DFT results

When Y2ZnS4 (space group Pnma) is calculated with HSE06, the computed direct band gap is 3.38 eV and the computed band gap including spin-orbit coupling is 3.36 eV. When Co2O3 (space group R-3c) (no spin) is calculated with r2SCAN, the ρ is 6.54 g/cm³ and the atomisation energy per atom is 4.92 eV atom⁻¹. Measurements on Co2O3 (hexagonal) find a density of 5.18 g/cm³. We ran r²SCAN+rVV10 on ordered SnTe$_{0.25}$S$_{0.75}$ (space group Pm) and found that its ρ is 5.40 g/cm³, its signed distance to the hull of all other phases (positive above) is 33 meV/atom and its atomisation energy per atom is 3.60 eV atom⁻¹. When Ga$_{10}$Ge$_2$O$_{19}$ (space group Pm) is calculated with r2SCAN, the depth of the hole polaron level is 2.50 eV and the hole self-trapping energy is 1.068 eV.